{"compound": "RhNi3Fe", "space_group": "Cmcm", "method": "r2SCAN meta-GGA", "enthalpy of formation [eV atom⁻¹]": 0.0}
{"compound": "Zn5Co2Hf4", "space_group": "P2/m", "method": "r2SCAN meta-GGA", "enthalpy of formation [eV atom⁻¹]": -0.2}
{"compound": "C4H5O2N3", "space_group": "P21", "method": "r²SCAN+rVV10", "enthalpy of formation [eV atom⁻¹]": -0.4}
{"compound": "Pa2TlK3Te6", "space_group": "C2/m", "method": "r²SCAN+rVV10", "enthalpy of formation [eV atom⁻¹]": -1.1}
{"compound": "BeAgF3", "space_group": "C2/c", "method": "r2SCAN meta-GGA", "enthalpy of formation [eV atom⁻¹]": -2.6}
{"compound": "Au5Mg4Y", "space_group": "P4/mmm", "method": "r2SCAN meta-GGA", "enthalpy of formation [eV atom⁻¹]": -0.7}
{"compound": "CuLaSrSe3", "space_group": "Cmcm", "method": "r²SCAN+rVV10", "enthalpy of formation [eV atom⁻¹]": -1.8}
{"compound": "C15H13ClN2S", "space_group": "P-1", "method": "r²SCAN+rVV10", "enthalpy of formation [eV atom⁻¹]": 0.0}
{"compound": "BaH4Se3", "space_group": "Pmc21", "method": "r²SCAN+rVV10", "enthalpy of formation [eV atom⁻¹]": -0.6}
{"compound": "IrAg3F6", "space_group": "P21/c", "method": "r2SCAN meta-GGA", "enthalpy of formation [eV atom⁻¹]": -1.3}
{"compound": "V6PtAu", "space_group": "Pm-3", "method": "r2SCAN meta-GGA", "enthalpy of formation [eV atom⁻¹]": -0.3}
{"compound": "BiAlBa2Sb", "space_group": "Pmmn", "method": "r²SCAN+rVV10", "enthalpy of formation [eV atom⁻¹]": -0.9}
{"compound": "C18H16BrS8", "space_group": "P-1", "method": "r²SCAN+rVV10", "enthalpy of formation [eV atom⁻¹]": 0.1}
{"compound": "Cd2PbTl3F9", "space_group": "P-3m1", "method": "r2SCAN meta-GGA", "enthalpy of formation [eV atom⁻¹]": -2.2}
{"compound": "Y2Mg3Ag2", "space_group": "C2/m", "method": "r2SCAN meta-GGA", "enthalpy of formation [eV atom⁻¹]": -0.2}
{"compound": "SnAuLi", "space_group": "P63/mmc", "method": "r2SCAN meta-GGA", "enthalpy of formation [eV atom⁻¹]": -0.4}
{"compound": "Ni6WNb", "space_group": "Pmm2", "method": "r2SCAN meta-GGA", "enthalpy of formation [eV atom⁻¹]": -0.2}
{"compound": "CaFr2I2Cl2", "space_group": "I4/mmm", "method": "r²SCAN+rVV10", "enthalpy of formation [eV atom⁻¹]": -2.2}
{"compound": "AlGa2Ta", "space_group": "I-4m2", "method": "r2SCAN meta-GGA", "enthalpy of formation [eV atom⁻¹]": -0.3}
{"compound": "VTi2", "space_group": "Cmmm", "method": "r2SCAN meta-GGA", "enthalpy of formation [eV atom⁻¹]": 0.0}
{"compound": "Sr2RbCsAs2", "space_group": "P4mm", "method": "r²SCAN+rVV10", "enthalpy of formation [eV atom⁻¹]": -1.0}
{"compound": "AgPtY2", "space_group": "Amm2", "method": "r2SCAN meta-GGA", "enthalpy of formation [eV atom⁻¹]": -0.8}
{"compound": "Sr2SeBr2", "space_group": "R-3m", "method": "r²SCAN+rVV10", "enthalpy of formation [eV atom⁻¹]": -2.4}
{"compound": "Ni2PbGeO6", "space_group": "R3", "method": "r²SCAN+U", "enthalpy of formation [eV atom⁻¹]": -1.4}
{"compound": "BaAuGa2Ge", "space_group": "I4mm", "method": "r2SCAN meta-GGA", "enthalpy of formation [eV atom⁻¹]": -0.6}
{"compound": "C8H20AgBiI5N", "space_group": "P-1", "method": "r²SCAN+rVV10", "enthalpy of formation [eV atom⁻¹]": -0.2}
{"compound": "Pd4Sb", "space_group": "I4/m", "method": "r2SCAN meta-GGA", "enthalpy of formation [eV atom⁻¹]": -0.3}
{"compound": "TlKSb2O4", "space_group": "C2", "method": "r2SCAN meta-GGA", "enthalpy of formation [eV atom⁻¹]": -1.4}
{"compound": "ScSrCsF6", "space_group": "Imma", "method": "r2SCAN meta-GGA", "enthalpy of formation [eV atom⁻¹]": -4.0}
{"compound": "SnSb7", "space_group": "Pm", "method": "r²SCAN+rVV10", "enthalpy of formation [eV atom⁻¹]": 0.0}
{"compound": "SnPt5Mg", "space_group": "P4/mmm", "method": "r2SCAN meta-GGA", "enthalpy of formation [eV atom⁻¹]": -0.5}
{"compound": "In4Ni", "space_group": "Im-3m", "method": "r2SCAN meta-GGA", "enthalpy of formation [eV atom⁻¹]": -0.1}